Calculated properties

crystal; functional; remark; static dielectric constant
Ge–Sb–Se–S glass (20 at.% Ge, 15 at.% Sb, 60 at.% Se and 5 at.% S); r2SCAN meta-GGA; a learned potential made the glass; 12.6
Si-B-O-N glass (cation ratio Si:B = 75:25, N/(N+O) = 0.19); r2SCAN meta-GGA; a learned potential made the glass; 4.26
SiNaLiOx glass (Si:Na:Li = 50:35:15); r2SCAN meta-GGA; a learned potential made the glass; 5.96
Ge–Si–Te glass (26 at.% Ge, 23 at.% Si and 51 at.% Te); r2SCAN meta-GGA; a learned potential made the glass; 18.0
InSnGeGaOx glass (In:Sn:Ge:Ga = 43:30:16:11); r2SCAN meta-GGA; a learned potential made the glass; 14.6
SiLiBOx glass (Si:Li:B = 59:30:11); r2SCAN meta-GGA; a learned potential made the glass; 5.43
HfZrAlOx glass (Hf:Zr:Al = 57:33:10); r2SCAN meta-GGA; a learned potential made the glass; 19.5
amorphous As25S75; r2SCAN meta-GGA; a learned potential made the glass; 6.38
SnInHfOx glass (Sn:In:Hf = 68:19:13); r2SCAN meta-GGA; a learned potential made the glass; 16.4
BKSiAlOx glass (B:K:Si:Al = 43:26:22:9); r2SCAN meta-GGA; a learned potential made the glass; 5.53
amorphous Ti53Si38Hf9 oxide; r2SCAN meta-GGA; a learned potential made the glass; 12.3
Al-Si-O-N glass (cation ratio Al:Si = 61:39, N/(N+O) = 0.05); r2SCAN meta-GGA; a learned potential made the glass; 6.62
AlTiZrLaOx glass (Al:Ti:Zr:La = 29:27:25:19); r2SCAN meta-GGA; a learned potential made the glass; 20.5
Zn-In-Sn-O glass (cation ratio Zn:In:Sn = 75:17:8); r2SCAN meta-GGA; a learned potential made the glass; 14.3
HfAlOx glass (Hf:Al = 75:25); r2SCAN meta-GGA; a learned potential made the glass; 15.5
InSiZnOx glass (In:Si:Zn = 42:29:29); r2SCAN meta-GGA; a learned potential made the glass; 11.2
NbAlTiGeOx glass (Nb:Al:Ti:Ge = 33:29:20:18); r2SCAN meta-GGA; a learned potential made the glass; 14.6
Ge–Sb–Te–Se glass (14 at.% Ge, 23 at.% Sb, 56 at.% Te and 7 at.% Se); r2SCAN meta-GGA; a learned potential made the glass; 35.6
SnInSiOx glass (Sn:In:Si = 39:31:30); r2SCAN meta-GGA; a learned potential made the glass; 11.0
indium tin aluminum oxide glass (Sn/(In+Sn+Al) = 0.08, Al/(In+Sn+Al) = 0.07); r2SCAN meta-GGA; a learned potential made the glass; 15.5
HfYOx glass (Hf:Y = 52:48); r2SCAN meta-GGA; a learned potential made the glass; 19.3
amorphous Zn63In24Ga13 oxide; r2SCAN meta-GGA; a learned potential made the glass; 13.7
amorphous Al60Sr26B14 oxynitride with 5% N; r2SCAN meta-GGA; a learned potential made the glass; 9.44
AlCaOx glass (Al:Ca = 70:30); r2SCAN meta-GGA; a learned potential made the glass; 10.2
AlZrSiOx glass (Al:Zr:Si = 55:34:11); r2SCAN meta-GGA; a learned potential made the glass; 11.9
SiMgOx glass (Si:Mg = 61:39); r2SCAN meta-GGA; a learned potential made the glass; 5.85
TaTiScOx glass (Ta:Ti:Sc = 63:29:8); r2SCAN meta-GGA; a learned potential made the glass; 21.1
AlTiSiHfOx glass (Al:Ti:Si:Hf = 31:24:23:22); r2SCAN meta-GGA; a learned potential made the glass; 11.9
Si0.77N0.23:H glass (26 at.% H, 2.455 g/cc); r2SCAN meta-GGA; a learned potential made the glass; 14.1
aluminum phosphorus silicon oxide glass (P/(Al+P+Si) = 0.12, Si/(Al+P+Si) = 0.1); r2SCAN meta-GGA; a learned potential made the glass; 6.62
InGaSiSnOx glass (In:Ga:Si:Sn = 38:29:18:15); r2SCAN meta-GGA; a learned potential made the glass; 13.2
ZrTaHfOx glass (Zr:Ta:Hf = 63:27:10); r2SCAN meta-GGA; a learned potential made the glass; 22.0